With DFT (r2SCAN), we obtain for CaPdAl3 intermetallic (space group Pnma) a single-crystal elastic constant C11 of 136 GPa, a single-crystal elastic constant C12 of 44.3 GPa, a single-crystal elastic constant C13 of 52.3 GPa, a single-crystal elastic constant C22 of 132 GPa, a single-crystal elastic constant C23 of 59.3 GPa and a single-crystal elastic constant C33 of 137 GPa.